Calculated properties

elpasolite Cs2NaBiF6 (Fm-3m), (110) surface, ending in half a plane of F over Cs2NaBiF2, from the bulk band edges by DFT (r2SCAN) → IP 6.88 eV
K2InCl5·H2O (Pnma), (100)-oriented surface, terminated by 2 H, with O, Cl and 2 Cl beneath, from the bulk band edges by hybrid DFT (HSE06) → IP 7.84 eV
Na3GaB4O9 (P21/m), (001) surface, ending in GaO over 2 O, from the bulk band edges by DFT (r2SCAN) → IP 6.85 eV
GeSiS3 (P2_1/c), (100)-oriented surface, S-terminated, with Si beneath, from the bulk band edges by r2SCAN+rVV10 → IP 6.08 eV
VScO3 (Pnma), (001)-oriented surface, O-terminated, with 2 O and Sc beneath, from the bulk band edges by r2SCAN+U → IP 4.43 eV
MgH2Se2O8 (P21/c), (010) surface, ending in half a plane of O over Se, O, half a plane of O, O, H, Mg, H, O, 2 O, O, Se, Se, O, 2 O and O, from the bulk band edges by DFT (r2SCAN) → IP 10.15 eV
ordered AgAlSe1.5S0.5 (C2), (001)-oriented surface, Ag-terminated, with Se beneath, from the bulk band edges by DFT (r2SCAN) → IP 5.87 eV
ordered Hf0.875Zr0.125O2 (P1), (001)-oriented surface, terminated by 2 O, with 2 O, 2 Hf, 2 Hf, 2 O, 2 O, 2 O, 2 O and HfZr beneath, from the bulk band edges by hybrid DFT (HSE06) → IP 8.79 eV
anti-K2NiF4-type Ca4As2O, (103)-oriented surface, terminated by a half-occupied layer of Ca, with As beneath, from the bulk band edges by DFT (r2SCAN) → IP 2.15 eV
Ruddlesden–Popper FeSr2O3F, (001)-oriented surface, F-terminated, with Sr beneath, from the bulk band edges by hybrid DFT (HSE06) → IP 4.60 eV
Mo4ThK4O16 (I4_1/a), (100)-oriented surface, terminated by O (out of MoO), with K, O, Mo (out of MoO) and 2 O beneath, from the bulk band edges by hybrid DFT (HSE06) → IP 8.00 eV
GaTaF6 (Fm-3m), (100) surface, ending in F over GaTaF4, from the bulk band edges by hybrid DFT (HSE06) → IP 8.21 eV
Fe3V2Ge2 (R3m), (01-15)-oriented surface, V-terminated, with Fe and Ge beneath, from the bulk band edges by DFT (r2SCAN) → IP 4.40 eV
SnAu2SrS4 (I222), (010)-oriented surface, AuS2-terminated, with SrSn beneath, from the bulk band edges by hybrid DFT (HSE06) → IP 5.51 eV
chalcopyrite AgGaSe2 (I-42d), (110) surface, ending in Se over AgGa, from the bulk band edges by hybrid DFT (HSE06) → IP 6.03 eV
CuHPO4 (R-3), (10-11)-oriented surface, Cu-terminated, with HO4 beneath, from the bulk band edges by hybrid DFT (HSE06) → IP 8.76 eV
MgZnSe2 (I-42d), (110) surface, ending in MgZnSe2 over MgZnSe2, from the bulk band edges by r2SCAN+rVV10 → IP 6.26 eV
Rb3Sb2Br9 (P-3m1), (10-10)-oriented surface, RbBr-terminated, with 2 Br beneath, from the bulk band edges by r2SCAN+rVV10 → IP 5.39 eV
Tutton salt Tl2Zn(SO4)2·6H2O, (100)-oriented surface, O-terminated, with O and TlH beneath, from the bulk band edges by DFT (r2SCAN) → IP 7.04 eV
Zr3GeO8 (I-42m), (101)-oriented surface, O-terminated, with Zr beneath, from the bulk band edges by hybrid DFT (HSE06) → IP 7.28 eV
LiSbS2 (R-3), (4-1-32)-oriented surface, terminated by a half-occupied layer of Li6Sb6S10, with S beneath, from the bulk band edges by DFT (r2SCAN) → IP 5.93 eV
CaB2O(OH)6·2H2O (P-1), (001) surface, ending in H over OH, from the bulk band edges by hybrid DFT (HSE06) → IP 7.23 eV
ordered Hf0.5Zr0.5O2 (P2_1/c), (010)-oriented surface, terminated by 2 O, with HfZr beneath, from the bulk band edges by DFT (r2SCAN) → IP 7.85 eV
Zn2TeSe (P-4m2), (100) surface, ending in ZnTe over ZnSe, from the bulk band edges by hybrid DFT (HSE06) → IP 5.85 eV